compound & case & method & remark & Y 3d5/2 core-level binding energy (CLBE, from the surface's pre-adsorption vacuum level, aligned to one measured peak) [eV] \\
\hline
OH-terminated bixbyite Y$_{2}$O$_{3}$(111) with a bridging OH density of 3.1 nm⁻² & surface Y atom (bonded to 5 O, and to O of the adsorbate; 1.5 Å below the adsorbate-free surface's top heavy atom) beside reacted EtOH (split into C2H5O (on Y) and H (on O)), at a coverage of 0.52/nm² & PBEsol ΔSCF on r2SCAN+rVV10 geometries & its lab check passed, but had no case like this; its calibration, in a metal, may not carry over; other products may be lower; less sure for a transition metal in a compound & 159.98 \\